DFT results

1. HfSiC2(11-20) slab (R3m), 5.0 Å thick film: DFT-PBEsol (remark: doubtful: the gap is so narrow that the bands may be crossed or inverted) calculated band gap 0.09 eV